When a C atom (bonded to N and Al of the surface) of reacted CF2 (split into C (on Al and N) and 2 × F (on Al)) on AlN(0001) slab with three F adatoms per four first-layer Al atoms (areal coverage of 1.00 per square nanometer) is calculated with r2SCAN ΔSCF on r2SCAN+rVV10 geometries (remark: not checked against measurements; the slab has an unscreened polarization field; other products may be lower; less sure, as electrons probably drifted into a level that the hole pulls down), the C 1s binding energy shift relative to C bonded to 2 F in gas-phase CF₂ is -5.34 eV and the final-state component ΔE_final of the C 1s shift from C bonded to 2 F in CF₂ gas is -3.18 eV.
We ran r²SCAN on an O atom (of a hydroxyl; neighbours Ga at 1.89 Å (which has 5 O), Zn at 1.95 Å (4 O); H at 0.968 Å; 0.97 Å from the defect) at interstitial H (charge +1; as a hydroxyl; nearest metals Zn at 2.4 Å, Ga at 2.4 Å, Ga at 2.6 Å, Zn at 2.6 Å and Ga at 2.8 Å) in amorphous Ga-Zn-O with Ga:Zn = 2:1 (remark: such values missed their lab check; a learned potential made the glass; includes a lasting rearrangement of the glass) and found that its C_Q (e²qQ/h) of ¹⁷O is 7.21 MHz and its electric field gradient asymmetry parameter is 0.70.
We ran r²SCAN on an O atom (neighbours Ga at 2.02 Å (which has 5 O), In at 2.11 Å (4 O), In at 2.14 Å (5 O); 2.54 Å from the defect) at an O vacancy (charge 0; the missing O was bonded to 2 In and 2 Ga; nearest metals Ga at 1.6 Å, In at 2.0 Å, In at 2.2 Å, Ga at 2.2 Å and Zn at 3.5 Å) in amorphous In-Ga-Zn oxide (In:Ga:Zn = 2:3:1) (remark: such values missed their lab check; a learned potential made the glass) and found that its C_Q (e²qQ/h) of ¹⁷O is 5.19 MHz and its electric field gradient asymmetry parameter is 0.37.
When the nearest metal to an H on metal at interstitial H (charge -1) in a-InGaZnO₄ at a low density of 5.53 g/cm³ is calculated with LAK ΔSCF on r2SCAN geometries (remark: not checked against measurements; a learned potential made the glass; without the cell's charged background, about 0.2 eV higher per unit of positive charge; most sites include a lasting rearrangement of the glass; most sites probably have a lower form), the mean Ga 2p core-level binding-energy shift over 8 Ga sites (relative to the Ga mean in the defect-free film) is -0.13 eV, the ΔE_B(Ga 2p) relative to the Ga average in the defect-free film (minimum of 8 Ga sites) is -0.43 eV, the highest Ga 2p core-level shift among 8 Ga sites, relative to the mean Ga 2p binding energy of the defect-free film is 0.20 eV and the Ga 2p core-level binding energy shift relative to the Ga average in the defect-free film, averaged over the 4 sites bonded to 3 O and 1 H is -0.06 eV.